Simulation summary

r²SCAN predicts that LuRu3B2 in P6/mmm has a unscreened plasma energy of free electrons of 4.53 eV, a least unscreened plasma energy over polarisations of 3.84 eV, a lowest plasmon of 10.75 eV, a plasmonic quality −ε1/ε2 at 633 nm of 0.17, a sunlight absorbed by an opaque piece of 38 % and a daylight through a 10 nm film of 32 %.
r²SCAN predicts that orthorhombic Sc3Zn in No. 71 has a unscreened plasma energy of free electrons of 2.88 eV, a least unscreened plasma energy over polarisations of 2.36 eV, a lowest plasmon of 13.08 eV, a plasmonic quality −ε1/ε2 at 633 nm of 0.04, a sunlight absorbed by an opaque piece of 45 % and a daylight through a 10 nm film of 28 %.